[LAK with a full core hole on r2SCAN geometries] amorphous InGaZnO_x (In/Ga/Zn molar ratio 1/3/6), O atom (of those within 4 Å) whose 1s level changes most at an O vacancy (charge 0) (remark: such values missed their lab check; a learned potential made the glass; some sites may ionize in a larger cell; some sites include a lasting rearrangement of the glass): mean change in the oxygen K-edge X-ray absorption onset energy of the same atom on introducing the defect (33 sites) = -0.28 eV, shift in the O K-edge onset energy relative to the same atom in the defect-free structure, lowest value among 33 sites = -0.90 eV, highest value over 33 sites of the oxygen K-edge X-ray absorption onset shift, referenced to the same atom without the defect = 0.39 eV, O K-edge NEXAFS onset shift scatter (1σ, N = 33 sites) = 0.28 eV, O K-edge onset shift relative to the same atom without the defect, averaged over the 3 sites bonded to 1 Ga and 2 Zn = -0.27 eV
[HSE06] clausthalite (lead selenide), Cl_i, μi = μi(pure element) for every species (remark: a lower state may be missing; the guest may have taken a host atom's site; not checked against measurements): defect formation energy at the valence band maximum (q = +1) = 0.77 eV
[rev-vdW-DF2] unmodified niobium (110), ordered monolayer of the carboxylic acid C7H6O2 (R-COOH → RCOO* + ½ H2, R = phenyl), grafting density 4.34 molecules/nm², 2 per simulation cell (remark: not checked against measurements; a carboxylate has bent over, and binds through its carbon too): energy change per molecule on reaction of the gas with the uncoated surface (negative if energy is released) = -3.42 eV, reaction energy per unit area relative to the uncoated surface and gas-phase molecules (negative = favorable) = -14.9 eV/nm²
[r2SCAN+rVV10] 3-atom magnesium cluster on oxygen-covered Ru(0001) (1/4 monolayer, hcp hollows, 2×2), most stable flat-lying geometry (remark: the slab's magnetism may be an artefact): min. d(Mg–Mg), intracluster = 2.93 Å, d_min to surface O = 1.95 Å, Q_Bader of the cluster = 3.92 e, Σm_Hirshfeld over the cluster atoms (spin only) = 0.0 μB, E_adh (vs. isolated cluster at its as-adsorbed geometry, positive if bound) = 7.29 eV
[HSE06 on r2SCAN geometries] Si [Fd-3m], cleavage through a sheet of Ge on Si sites in the (111) plane, 3.9 Ge per nm² or 1 per 2 primitive cells of the plane, neutral cell, cut between atomic planes 2.36 Å apart (remark: not checked against measurements; may depend on the slab's thickness; less certain, as the guest may lift the face's reconstruction): change in relaxed work of separation per Ge atom (bulk-to-surface segregation energy, negative if embrittling) = -0.25 eV, change in relaxed work of separation ΔW_sep/W_sep,0 relative to the pure crystal = -5.1 %, relaxed work of separation W_sep (both surfaces combined) = 2.90 J m⁻²
[r2SCAN on r2SCAN+rVV10 geometries] bare W(110), O atom (in C5H7CuO2; bonded to C and Cu, and to W of the surface) of the adsorbed product of the step Cu(acac)2 → Cu(acac)* + acac*, coverage 0.88 per nm² (remark: the product may have lower forms): initial-state Bader charge of O (no core hole) = -1.11 e, net Bader charge of the core-ionized oxygen atom, core-hole charge included = -0.74 e, Bader electrons gained by the adsorbate upon core-hole creation (overestimates the charge transfer) = 0.75
[optB86b-vdW on r2SCAN geometries] TiSi [Pnma], interstitial Nb (remark: not checked against measurements; it pushes an atom of Ti off its site): heat of solution of Nb from bulk niobium = 5.09 eV
[rev-vdW-DF2] activated complex for hydrogen diffusion into the (100) face of rhodium, H overlayer of 10.4 nm⁻² (6/cell), least-bound adatom between its lowest-energy sites at depth ≤ 2.15 Å and at 2.15–4.3 Å, the rest remaining on the surface (remark: the saddle leads to a state with another adatom moved): Δr_max of the host atoms (due to all H in the cell) = 0.15 Å, elastic energy stored in the cell's host lattice by all its hydrogen atoms = 0.38 eV
[PBEsol on HSE06 geometries] monoclinic ZrO2 [P21/c], Si on Zr's site next to Si on Zr's site, charge -1, spin 1/2, about C1 symmetry, nucleus: Si with 4 O at 1.64 to 1.67 Å, part of the defect, 5.87 Å from the atom with the most spin (remark: this charge is never the stable one; the isotropic part lacks core polarization): isotropic HFCC of ²⁹Si = 0.02 MHz, anisotropic ²⁹Si hyperfine constant b (A∥ = a + 2b) = -0.04 MHz
[r2SCAN+rVV10//rev-vdW-DF2] cyclo[C(CH2C)CHCHCHCH] adsorbed on Ir(100) (remark: the same calculation in rev-vdW-DF2 missed its lab check): formation energy w.r.t. CH4(g) + H2(g) = 5.28 eV
[HISS] H interstitial near where Al2SiO5 meets the (0001) face of GaN, at 1.8 Å from interface 1 into amorphous Al2SiO5 (GaN (0001), Ga face, against Al2SiO5), q = +1: bonded to 1 O, q = -1: bonded to 1 Si, EF at the VBM of GaN, relative to the isolated H2 molecule (remark: one site in one model; the H stays a proton, with its electrons on the stack's own atoms; not checked against measurements): ΔEf, charge state 0 = 2.04 eV
[PBEsol on HSE06 geometries] monoclinic HfO2 [P21/c], In on Hf's site next to Lu on Hf's site, charge -1, spin 1/2, about C1 symmetry, nucleus: Lu with 7 O at 2.15 to 2.30 Å, part of the defect, 2.23 Å from the atom with the most spin (remark: this charge is never the stable one; the isotropic part lacks core polarization): ¹⁷⁵Lu isotropic hyperfine coupling constant A_iso = -21.8 MHz, anisotropic ¹⁷⁵Lu hyperfine constant b (A∥ = a + 2b) = 0.85 MHz